First-principles data

Calculations on amorphous Ti68La32 oxide with r2SCAN+rVV10 (remark: a learned potential made the glass) yield an electronic dielectric constant of 5.03 and a static permittivity εs of 29.2.
With r2SCAN+rVV10, we obtain for amorphous Si60B21Al19 oxide (remark: a learned potential made the glass; the cells have voids) an electronic dielectric constant of 2.21 and a static permittivity εs of 4.26.
With r2SCAN+rVV10, we obtain for amorphous Zr31Ti28Al26Hf15 oxide (remark: a learned potential made the glass) an electronic dielectric constant of 4.40 and a static permittivity εs of 20.3.
With r2SCAN+rVV10, we obtain for SiLaOxNy glass (Si:La = 89:11, O:N = 79:21) (remark: a learned potential made the glass) an electronic dielectric constant of 2.77 and a static permittivity εs of 6.81.
With r2SCAN+rVV10, we obtain for Hf0.5Al0.28Si0.22O1.86 glass (remark: a learned potential made the glass) an electronic dielectric constant of 3.45 and a static permittivity εs of 12.3.
Calculations on an amorphous solid of 55.0% N, 45.0% Si by atoms, at 2.8 g/cm³ with r2SCAN+rVV10 (remark: a learned potential made the glass) yield an electronic dielectric constant of 4.55 and a static permittivity εs of 8.99.
With r2SCAN+rVV10, we obtain for HfMgSrOxNy glass (Hf:Mg:Sr = 80:12:8, O:N = 94:6) (remark: a learned potential made the glass) an electronic dielectric constant of 4.32 and a static permittivity εs of 19.4.
With r2SCAN+rVV10, we obtain for amorphous Si61Al15Mg13B11 oxynitride with 45% N (remark: a learned potential made the glass) an electronic dielectric constant of 3.13 and a static permittivity εs of 8.10.
With r2SCAN+rVV10, we obtain for Ti0.35Te0.65O2 glass (remark: a learned potential made the glass) an electronic dielectric constant of 4.88 and a static permittivity εs of 29.8.
With r2SCAN+rVV10, we obtain for Sb0.47Te0.24Se0.29 glass (remark: a learned potential made the glass) an electronic dielectric constant of 16.5 and a static permittivity εs of 43.4.
With r2SCAN+rVV10, we obtain for AlHfOxNy glass (Al:Hf = 80:20, O:N = 50:50) (remark: a learned potential made the glass) an electronic dielectric constant of 4.09 and a static permittivity εs of 13.1.
Calculations on Sb0.39Te0.61 glass with r2SCAN+rVV10 (remark: a learned potential made the glass) yield an electronic dielectric constant of 21.1 and a static permittivity εs of 66.7.
With r2SCAN+rVV10, we obtain for Al0.38Zr0.35Si0.27O1.81 glass (remark: a learned potential made the glass) an electronic dielectric constant of 3.27 and a static permittivity εs of 11.3.
Calculations on Ta0.59Y0.22Si0.19O2.185 glass with r2SCAN+rVV10 (remark: a learned potential made the glass) yield an electronic dielectric constant of 3.60 and a static permittivity εs of 13.3.
With r2SCAN+rVV10, we obtain for Hf0.48Al0.28Si0.24O1.86 glass (remark: a learned potential made the glass) an electronic dielectric constant of 3.42 and a static permittivity εs of 11.7.
With r2SCAN+rVV10, we obtain for amorphous Sn58Zn27W15 oxide (remark: a learned potential made the glass) an electronic dielectric constant of 4.23 and a static permittivity εs of 15.4.
With r2SCAN+rVV10, we obtain for AlSiOxNy glass (Al:Si = 50:50, O:N = 94:6) (remark: a learned potential made the glass) an electronic dielectric constant of 2.57 and a static permittivity εs of 6.00.
With r2SCAN+rVV10, we obtain for amorphous Al70Si22Ti8 oxide (remark: a learned potential made the glass) an electronic dielectric constant of 2.86 and a static permittivity εs of 8.82.
With r2SCAN+rVV10, we obtain for SiLaZrOxNy glass (Si:La:Zr = 67:20:13, O:N = 65:35) (remark: a learned potential made the glass) an electronic dielectric constant of 3.63 and a static permittivity εs of 12.8.
Calculations on Ge0.12Si0.21Te0.38Se0.29 glass with r2SCAN+rVV10 (remark: a learned potential made the glass) yield an electronic dielectric constant of 7.82 and a static permittivity εs of 11.1.
Calculations on Ge0.26Te0.67Se0.07 glass with r2SCAN+rVV10 (remark: a learned potential made the glass) yield an electronic dielectric constant of 17.1 and a static permittivity εs of 28.5.
With r2SCAN+rVV10, we obtain for SiAlOxNy glass (Si:Al = 93:7, O:N = 28:72) (remark: a learned potential made the glass) an electronic dielectric constant of 3.61 and a static permittivity εs of 8.13.
With r2SCAN+rVV10, we obtain for Zn0.65In0.25Ga0.1O1.18 glass (remark: a learned potential made the glass) an electronic dielectric constant of 4.32 and a static permittivity εs of 13.1.
Calculations on Hf0.82Y0.1La0.08O1.91 glass with r2SCAN+rVV10 (remark: a learned potential made the glass) yield an electronic dielectric constant of 4.34 and a static permittivity εs of 19.9.